Computed values

According to transition-state theory on HSE06-D3(BJ)//r2SCAN+rVV10, the reaction O-H* + Hf(NEtMe)4 → O-Hf(NEtMe)3* + HNEtMe (Hf(NEtMe)4 = tetrakis(ethylmethylamido)hafnium) at a full inhibitor layer of acetylacetone (enol) (bound by Hacac + OH* → C5H7O2* + H2O; 3.3 per nm²), less one molecule per cell, on amorphous HfO2 with 6.7 OH per 100 Å² of surface (1.19 nm² slab cell, gas phase at 10 Pa) (remark: not checked against measurements; crowded by its periodic images; one patch of a glass that a learned potential made; with estimated vibrations) has an Arrhenius activation energy of the reaction from the adsorbed state at 250 °C of 1.82 eV and a log10(k/s⁻¹) from the adsorbed state at 250 °C of -9.6.